{"compound": "gas-phase dissociative ionization e⁻ + SiCl2(SMe2) → SiCl(SMe2)⁺ + Cl + 2 e⁻", "method": "ωB97M-V//ωB97X-D3(BJ)", "remark": "not checked against measurements", "E_th (thermochemical, 0 K) [eV]": 10.44}
{"compound": "the gas-phase dissociative electron attachment e⁻ + ScOCl → ScO + Cl⁻", "method": "r²SCAN-D4//ωB97X-D3(BJ)", "remark": "not checked against measurements", "E_th (thermochemical, 0 K) [eV]": 1.27}